* RhH(CO)2* → Rh(CO)2* + H* on Al/Rh-terminated RhAl(110): rev-vdW-DF2 breaking Rh-H bond distance at the TS 2.23 Å, transition-state imaginary-mode wavenumber with immobile slab atoms, sign dropped 416 cm-1, Q_ads^TS (Bader, net) -1.16 e, ΔE_ZPE‡ for the forward reaction -0.06 eV